HSEsol predicts that HKO3S (P-1) (in the KHSeO3 lattice) has a calculated bandgap energy of 6.30 eV.